Calculated properties

- GdCoSi3 in I4mm, Ni substituting for Si (5-fold site), 1 in 15: r²SCAN mean density of states in a window of roughly ±0.4 eV centred on EF 0.328 states/eV per atom, spin polarisation near the Fermi level -1.59 %, total spin magnetic moment of the cell 34.91 μB, maximum atom-resolved spin moment 7.060 μB
- Ta2Ru in Cmcm, neutral Ta vacancy (next to 6 Ru and 8 Ta), 36-atom cell: HSE mean density of states in a window of roughly ±0.4 eV centred on EF 0.391 states/eV per atom
- orthorhombic Ti5MnIr6 in Immm, #71, Pt substitutional on Ir (PtIr) (13-fold site), 1/12 substitution: HSE mean density of states in a window of roughly ±0.4 eV centred on EF 0.325 states/eV per atom, spin polarisation near the Fermi level 5.48 %, total spin magnetic moment of the cell 7.336 μB, maximum atom-resolved spin moment 4.290 μB
- A15 Mo3Al in Pm-3n, #223, Zr substitutional on Al (ZrAl), 1/8 substitution: SCAN mean density of states in a window of roughly ±0.4 eV centred on EF 0.469 states/eV per atom
- Ca2Au3Bi in P6/mmm: LDA (remark: doubtful) mean density of states in a window of roughly ±0.4 eV centred on EF 0.372 states/eV per atom
- tetragonal CdSn2Te3 in I4/mmm, #139, neutral Cd vacancy (VCd), 30 atoms per supercell: GGA-PBEsol mean density of states in a window of roughly ±0.4 eV centred on EF 0.296 states/eV per atom
- monoclinic IrInO4 in P2/c, #13: rev-vdW-DF2 mean density of states in a window of roughly ±0.4 eV centred on EF 0.714 states/eV per atom
- tetragonal Y2IrNi3As4 in P-4m2, #115, neutral As-on-Ni antisite (AsNi) (4-fold site), 30 atoms per supercell: HSE mean density of states in a window of roughly ±0.4 eV centred on EF 0.318 states/eV per atom
- tetragonal NiCu2Al in I4/mmm, #139, Ge substitutional on Al (GeAl), 20% Ge doping: r²SCAN mean density of states in a window of roughly ±0.4 eV centred on EF 0.408 states/eV per atom
- CuAl2-type AgIn2: MS-PBEl (remark: doubtful) mean density of states in a window of roughly ±0.4 eV centred on EF 0.352 states/eV per atom
- tetragonal ZrTaNb2 in P4/mmm, #123, neutral Zr vacancy (VZr), 32 atoms per supercell: MGGAC mean density of states in a window of roughly ±0.4 eV centred on EF 1.285 states/eV per atom
- MgZr6N in P-1, Ti substituting for Zr (14-fold site), 1 in 18: r²SCAN mean density of states in a window of roughly ±0.4 eV centred on EF 0.883 states/eV per atom
- LaIr4B4 in P42/n, neutral H interstitial, 36-atom cell: GGA-PBEsol mean density of states in a window of roughly ±0.4 eV centred on EF 0.317 states/eV per atom
- rhombohedral Ti3VTe6 in R-3, #148, neutral vanadium-on-Ti antisite (6-fold site), 30 atoms per supercell: r²SCAN mean density of states in a window of roughly ±0.4 eV centred on EF 0.554 states/eV per atom, spin polarisation near the Fermi level 58.46 %, total spin magnetic moment of the cell 15.92 μB, maximum atom-resolved spin moment 2.504 μB
- tetragonal ZrTiIr2Co2Zn2 in P-4m2, #115, neutral Ti-on-Ir antisite (TiIr), 32 atoms per supercell: GGA-PBEsol mean density of states in a window of roughly ±0.4 eV centred on EF 0.501 states/eV per atom, spin polarisation near the Fermi level 7.59 %, total spin magnetic moment of the cell 0.972 μB, maximum atom-resolved spin moment 0.465 μB
- LaHf2Ir2 in I4/mmm, neutral Ir vacancy, 25-atom cell: TASK mean density of states in a window of roughly ±0.4 eV centred on EF 0.795 states/eV per atom